First-principles data

In experiments on LiNbO3 (R3c), the smallest direct gap is 4.3 eV (single crystal, 298 K, direct transition). HSE06+D3(BJ) gives paraelectric LiNbO3 a computed lowest direct bandgap of 4.075 eV.